Simulation summary

PNO in Cc, +3% (001) biaxial strain
functional: r2SCAN
lowest optical phonon at the zone centre (negative if imaginary): 207.0 cm⁻¹
mean lattice thermal conductivity at 300 K: 41.31 W/(m K)
mean lattice thermal conductivity at 300 K with a single isotope of each element: 41.35 W/(m K)

ordered Hg0.5Cd0.5S0.5Se0.5 in P63mc
functional: PBEsol
lowest optical phonon at the zone centre (negative if imaginary): 21.01 cm⁻¹

BeAg2TiSe4 in I-4, external pressure of 2 GPa
functional: HSE06
lowest optical phonon at the zone centre (negative if imaginary): 28.83 cm⁻¹

Fe5Ga in Cmmm, -0.8% (001) biaxial strain
functional: r2SCAN
lowest optical phonon at the zone centre (negative if imaginary): 114.2 cm⁻¹

Ti2GaN in R-3m, external pressure of 5 GPa
functional: PET-OMAD-S (machine-learned potential)
lowest optical phonon at the zone centre (negative if imaginary): 142.1 cm⁻¹

Heusler NbNi2Ga
functional: PET-OMat-S (machine-learned potential)
lowest optical phonon at the zone centre (negative if imaginary): 126.2 cm⁻¹

ordered Mg0.8Zn0.2O in I4/m
functional: PBEsol
lowest optical phonon at the zone centre (negative if imaginary): 195.5 cm⁻¹
mean electronic relative permittivity: 3.540
mean lattice thermal conductivity at 300 K: 17.53 W/(m K)
lattice thermal conductivity across the c axis at 300 K: 17.34 W/(m K)
lattice thermal conductivity along the c axis at 300 K: 17.90 W/(m K)
mean lattice thermal conductivity at 300 K with a single isotope of each element: 18.08 W/(m K)

TiSiC2 in R3m, +2% equibiaxial strain in (0001), other strain components zero
functional: PBEsol
lowest optical phonon at the zone centre (negative if imaginary): 85.57 cm⁻¹

LiIn2SbTe2 in I-4m2
functional: r2SCAN
lowest optical phonon at the zone centre (negative if imaginary): 39.66 cm⁻¹

KAgTe in P4/nmm
functional: HSE06
lowest optical phonon at the zone centre (negative if imaginary): 32.59 cm⁻¹

FePtNi10 in C2/m, -0.8% [010] uniaxial strain
functional: PBEsol
lowest optical phonon at the zone centre (negative if imaginary): 113.5 cm⁻¹

NaLiTe in F-43m
functional: PBEsol
lowest optical phonon at the zone centre (negative if imaginary): 171.6 cm⁻¹
mean electronic relative permittivity: 4.665
long-wavelength refractive index (mean over directions): 2.160
birefringence (extraordinary less ordinary index): 0.000